First-principles data

Within RPBE, KO3Pd2 in R-3m (remark: doubtful: it includes the strain energy of another functional's geometry) is found to have a formation energy of -0.78 eV/atom.

ScAlAs2 in P3m1 was studied in DFT (r2SCAN), where its formation energy equals -0.81 eV/atom.